TaNb2Co9 in R-3m, rhombohedral by r2SCAN (remark: without LO-TO splitting) → highest Γ-point phonon frequency 297 cm-1
Zn5SeTe4 in Cm, monoclinic, (010) facet, 8.5 Å film by PBEsol → ionization potential 5.27 eV
Zr2BiO2 in I4/mmm, tetragonal, (101) facet, 7.1 Å film by PBEsol → ionization potential 2.52 eV
Cd6S4SeTe in R3, rhombohedral by LAK → calculated maximum bandgap in the neighbourhood of the Fermi energy 1.481 eV, calculated E_gap (HOMO-LUMO) 1.481 eV
MnPt2Cu6 in C2/m, monoclinic, (100) facet, 15.8 Å film by PBEsol (remark: not the ground state) → work function 4.42 eV
W3Mo3Al2 in R32, rhombohedral by PET-MAD-S 1.6 (machine-learned potential) → formation enthalpy -0.15 eV atom⁻¹
Mn7P4 in P-6m2, hexagonal by r2SCAN → formation enthalpy -0.53 eV atom⁻¹
TiGeO4 in C2/m, (110) surface, 7.0 Å film by HISS (remark: doubtful: it includes the strain energy of another functional's geometry) → surface energy σ 0.70 J m-2
CaPdO3 in Cmcm, orthorhombic, neutral palladium-on-calcium antisite defect, 30-atom cell by WC → total spin moment m_s of the cell 2 Bohr magnetons, largest local magnetic moment (spin contribution) 0.907 Bohr magnetons
Ca4GeTe4Se in I4, tetragonal by vdW-DF3-opt2 (remark: doubtful: it includes the strain energy of another functional's geometry) → Ca4GeSe5–Ca4GeTe5 mixing energy (I4 endmembers as reference) 13.52 meV per atom
CaYPt4Sn2 in P-6m2, (11-20) surface, 9.0 Å film by HSE06 → work function 4.05 eV
Ag2Cu in P3m1, trigonal, palladium-for-silver substitution (site 6 of 6), 1 in 24 by r2SCAN → substitution energy -0.47 eV
Mn4SnO8 in C2/m, monoclinic, sulfur-for-oxygen substitution (site 2 of 3), 1 in 16 by optB88-vdW+U (remark: not the ground state) → calculated maximum bandgap in the neighbourhood of the Fermi energy 0.926 eV, calculated E_gap (HOMO-LUMO) 0.926 eV
hcp Al in P63/mmc, (10-11) surface, 19.6 Å film by rev-vdW-DF2 → work function 4.24 eV [lab value: Al (phase not stated): work function 4.2 eV (value at 0 K)]
Mg3ZrCu4 in R-3m, rhombohedral by PBEsol → electronic density of states near the Fermi level (within about 0.2 eV) 0.435 states/eV per atom, arithmetic mean of the Voigt and Reuss shear moduli 38.72 GPa, Young's modulus (Voigt–Reuss–Hill average) 101.4 GPa, stiffness matrix element C11 164.1 GPa, stiffness matrix element C12 53.67 GPa, stiffness matrix element C13 48.33 GPa
HfPt2 in I4/mmm, tetragonal, (001) facet, 13.0 Å film by PBEsol → work function 4.91 eV